Simulation summary

crystal, symmetry, theory, calculated VBM–CBM gap [eV]
Ag3NiF6, P21/c, r2SCAN+U, 0.17